TeSe4 in No. 9 by r2SCAN + spin-orbit coupling (remark: The undoped crystal's own electrons and holes change the coefficient by 10 μV/K or more up to 10¹⁸ per cm³ at 600 K and up to 10¹⁹ at 900 K, and the second set's often at heavier doping and lower temperature too. Those values hang on the gap, and on giving electrons and holes the same relaxation time. r2SCAN usually makes a gap too narrow. HSE06 gives these bands a gap of 1.09 eV) -> intrinsic carrier concentration at 600 K 2.2e+17 per cm³, intrinsic carrier concentration at 900 K 4.1e+18 per cm³
sodium calcium aluminum fluoride (Na2Ca3Al2F14) in No. 199, T/K = 300 by DFT-r2SCAN -> heat-carrier mean free path (median) 7.0 nm, median group velocity vg of the heat carriers 2.8 km s⁻¹, median heat-carrier lifetime 2.3 ps
sodium chromium chloride (Na2CrCl4) in No. 14 by r2SCAN+U (remark: without LO-TO splitting) -> ω_max(Γ) 325 cm⁻¹
HfFeIrAl in F-43m, electrons by HSE06 + spin-orbit coupling -> S at carrier concentration 1e+18 cm⁻³ and T = 900 K -810 μV/K, S at carrier concentration 1e+19 cm⁻³ and T = 900 K -621 μV/K, S at carrier concentration 1e+20 cm⁻³ and T = 900 K -424 μV/K, S at carrier concentration 1e+21 cm⁻³ and T = 900 K -229 μV/K